Simulation summary

## Li6RuH8 (Fm-3m), ruthenium-99 Mössbauer spectra
r²SCAN results
isomer shift against Ru metal (Ru): -0.30 mm/s
quadrupole coupling (Ru): 0.00 mm/s

## CrNi2Rh5 (I4/mmm)
r²SCAN results
net magnetic moment: 0.11 μB/atom

## BaEuPBr (R3m)
r²SCAN+rVV10 results
permittivity at 633 nm (ε1): 6.7
permittivity at 633 nm (ε2): 2.5

## Sc2AsTe (R-3m)
r²SCAN results
bulk modulus: 78 GPa

## Ca2OsN4 (P21)
r²SCAN shifted to the HSE06 gap results
theoretical onset above band gap: 0.13 eV
onset of direct absorption at 10 per μm: 3.33 eV
direct absorption at 589 nm: 0.00 per μm
efficiency of an ideal solar cell 0.5 μm thick by direct absorption: 7.9 %

## Rb2SrTlSb2 (Pmc21)
r²SCAN+rVV10 results
volume: 36.7 Å³/atom

## Mn5Rh (Amm2)
r²SCAN results
field gradient Vzz (Rh): 3.76 ×10²¹ V/m²
field gradient's asymmetry (Rh): 0.53

## Fr2AgCl7 (I4/mmm)
r²SCAN+rVV10 results
electron density of states mass: 2.0 m_e
effective density of conduction states at 300 K: 7.3e+19 per cm³
distance to the next conduction band: 1.61 eV
hole mass: 2.2 m_e
hole density of states mass: 9.7 m_e
effective density of valence states at 300 K: 7.6e+20 per cm³

## LuPu2O6 (Immm)
r²SCAN results
formation energy: -3.50 eV/atom

## Sr3RuO6 (R-3)
r²SCAN results
elastic constant (C11): 155 GPa
elastic constant (C12): 75.2 GPa
elastic constant (C13): 77.7 GPa
elastic constant (C33): 121 GPa
elastic constant (C44): 26.7 GPa
elastic constant (C14): 2.5 GPa

## MnCN2 (R-3m)
r²SCAN results
bulk over shear modulus: 3.20
longitudinal sound speed: 6.50 km/s
transverse sound speed: 3.05 km/s
mean sound speed: 3.44 km/s
Debye temperature: 455 K
minimum lattice thermal conductivity: 1.4 W/(m K)

## CoNi9Ga2 (P4/mmm)
r²SCAN results
net magnetic moment: 0.53 μB/atom

## Ba3ZnP3 (Cmce)
r²SCAN+rVV10 results
mean Bader basin volume (Ba): 29.0 Å³
mean Bader basin volume (Zn): 13.5 Å³
mean Bader basin volume (P): 36.8 Å³

## KNaHgSe2 (P2/c)
r²SCAN+rVV10 shifted to the HSE06 gap results
refractive index at long wavelengths: 2.14
electronic permittivity: 4.57
refractive index at 589 nm: 2.28
birefringence at long wavelengths: 0.321
birefringence at 589 nm: 0.388
Abbe number: 10

## NiGeF6 (R-3)
r²SCAN+U results
electrons per atom (filled shells, F 2p): 5.6
band centre from the valence band top (filled shells, F 2p): -2.81 eV

## Rh8SbTe2 (Immm)
r²SCAN results
resistivity times mean free path along worst axis: 17.0 ×10⁻¹⁶ Ω m²